{"compound": "Fe9CoPtPd", "space_group": "Pm", "method": "DFT-PBEsol", "DOS near E_F (about ±0.4 eV) [states/eV per atom]": 0.844, "spin polarization near E_F [%]": -42.82, "largest local magnetic moment (spin contribution) [μB]": 2.742}